Simulation summary

Compound; System; Functional; Remark; +1/0 CTL referenced to the VBM of amorphous Si3N4 [eV]
an N vacancy near the interface of SiO2 on Si3N4; 5.0 Å into the amorphous Si3N4 from interface 2, at a site bonded to 3 Si; r²SCAN; "one site in one model; a metastable level in HSE06; the same calculation in HSE06 missed its lab check"; 1.24